Compound  Space group  Case  Functional  Remark  Result
Ir₃Hf₂Y₂  R3̄m, no. 166  (101̄1) slab, 3.9 Å thin film  HISS  -  electron work function 2.7 eV
Sb2SeTe2  -  neutral Sb vacancy (next to 2 Se and 4 Te) in a sheet, 20-atom cell, from the pure elements  HSE06  doubtful: it includes the strain energy of another functional's geometry  ΔEf 1.8 eV